DFT results

1. Ge(111), with one F on each top Ge atom, etch step (*Ge)2GeF2 + Cl2(g) → (*Ge)GeClF2 + *GeCl (Cl2 breaking the Ge-Ge back bond; once the site has reacted with 1 F2), 1.25 nm² cell: transition-state theory on rev-vdW-DF2//r2SCAN+rVV10 (remark: r2SCAN+rVV10 missed its lab check on barriers; a lower path may exist; an adsorbed atom starts beneath the surface) log10 of the rate of crossing the barrier in s⁻¹ (from the gas at 1 Torr, per free site, 25 °C) -3.9, log10 of the rate of crossing the barrier in s⁻¹ (from the gas at 1 Torr, per free site, 250 °C) -1.2, log10 of the rate of crossing the barrier in s⁻¹ (from the gas at 1 Torr, per free site, 600 °C) 0.4, log10 of the rate constant of crossing the barrier in s⁻¹ (from the adsorbed state, 25 °C) 3.3, log10 of the rate constant of crossing the barrier in s⁻¹ (from the adsorbed state, 250 °C) 7.1
2. a-SiO2 with 4.1 F atoms/nm², etch step (*O)SiF3 + CH3F(g) → *OCH3 + SiF4(g) (CH3F breaking the last Si-O back bond; once the site has reacted with 2 HF), initial coordination shell of the reacting Si: 3 F at 1.56, 1.57 and 1.57 Å plus 1 O at 1.60 Å, scissile bond 1.60 Å, supercell area 1.45 nm²: transition-state theory on HSE06-D3(BJ)//r2SCAN+rVV10 (remark: r2SCAN+rVV10 missed its lab check on barriers; one patch of a glass that a learned potential made; one site of one small amorphous model; the surface is metastable, as it has a lower form) log10 of the rate of crossing the barrier in s⁻¹ (from the gas at 1 Torr, per free site, 25 °C) -45.3, log10 of the rate of crossing the barrier in s⁻¹ (from the gas at 1 Torr, per free site, 250 °C) -25.5, log10 of the rate of crossing the barrier in s⁻¹ (from the gas at 1 Torr, per free site, 600 °C) -14.7, log10 of the rate constant of crossing the barrier in s⁻¹ (from the adsorbed state, 25 °C) -40.5, log10 of the rate constant of crossing the barrier in s⁻¹ (from the adsorbed state, 250 °C) -18.8, log10 of the rate constant of crossing the barrier in s⁻¹ (from the adsorbed state, 600 °C) -7.2
3. Si(111), with one Br on each top Si atom, etch step (*Si)3SiBr + H2O(g) → (*Si)3Si(OH) + HBr(g) (H2O replacing Br), 1.15 nm² cell: transition-state theory on HSE06-D3(BJ)//r2SCAN+rVV10 (remark: r2SCAN+rVV10 missed its lab check on barriers; a higher saddle may lie on the way) log10 of the rate of crossing the barrier in s⁻¹ (from the gas at 1 Torr, per free site, 25 °C) -24.5, log10 of the rate of crossing the barrier in s⁻¹ (from the gas at 1 Torr, per free site, 250 °C) -13.4, log10 of the rate of crossing the barrier in s⁻¹ (from the gas at 1 Torr, per free site, 600 °C) -7.4, log10 of the rate constant of crossing the barrier in s⁻¹ (from the adsorbed state, 25 °C) -18.4